r²SCAN on r²SCAN+rVV10 geometries gives an N atom (in C8H26N4Zr; bonded to 2 C and Zr; one of 2 alike) of reacted Zr(NMe2)4 (turned into C8H26N4Zr (with H2 from the slab, on O)) on (101) surface of α-cristobalite SiO2 with a single-silanol density of 4.9 nm⁻² (areal coverage of 0.61 per square nanometer) (remark: other products may be lower) a Bader charge of N (ground state) of -1.29 e, a Bader charge of N (with the core hole, counting its charge) of -1.20 e, an adsorbate's gain of Bader electrons with the core hole (which overstates the charge transfer) of 0.13 and a range of the initial-state N 1s shifts over the like atoms (highest less lowest) of 0.30 eV. r²SCAN on r²SCAN+rVV10 geometries predicts that a surface N atom (bonded to H and Si, and to Si of the adsorbate; accepting an H bond from N, donating an H bond to N; level with the adsorbate-free surface's top heavy atom) beside the adsorbed product of the step N-H* + SiMe3Cl → N-SiMe3* + HCl on β-Si3N4(0001) termination carrying 6.0 NH2 + 6.0 NH per nm² (areal coverage of 0.67 per square nanometer) (remark: the product may have lower forms) has a Bader charge of N (ground state) of -2.04 e and a Bader charge of N (with the core hole, counting its charge) of -1.60 e. r²SCAN on r²SCAN+rVV10 geometries gives an N atom (in C9H24HfN3; bonded to 2 C and Hf; one of 3 alike) of the adsorbed product of the step N-H* + Hf(NEtMe)4 → N-Hf(NEtMe)3* + HNEtMe on NH2/H-terminated AlN(10-10) (one NH2 on each top-layer Al, one H on each top-layer N) (areal coverage of 1.08 per square nanometer) (remark: the product may have lower forms) a Bader charge of N (ground state) of -1.29 e, a Bader charge of N (with the core hole, counting its charge) of -1.20 e, an adsorbate's gain of Bader electrons with the core hole (which overstates the charge transfer) of 0.15 and a range of the initial-state N 1s shifts over the like atoms (highest less lowest) of 0.28 eV.